Calculated properties

Calculations on Cs2Zr3O7 (#2) with DD-RSH-CAM with spin-orbit coupling yield a calculated minimum direct energy gap less the fundamental gap with the dielectric-dependent range-separated hybrid DD-RSH-CAM of 0.02 eV.

With DD-RSH-CAM with spin-orbit coupling, we obtain for Cs4Te2Se3S (#1) a calculated minimum direct energy gap less the fundamental gap with the dielectric-dependent range-separated hybrid DD-RSH-CAM of 0.03 eV.

Calculations on NaSmSe2 (#166) with DD-RSH-CAM (remark: 4f levels left out) yield a calculated minimum direct energy gap less the fundamental gap with the dielectric-dependent range-separated hybrid DD-RSH-CAM of 0.93 eV.

Calculations on Li6GeBr8 (Fm-3m) with DD-RSH-CAM with spin-orbit coupling yield a calculated minimum direct energy gap less the fundamental gap with the dielectric-dependent range-separated hybrid DD-RSH-CAM of 0.29 eV.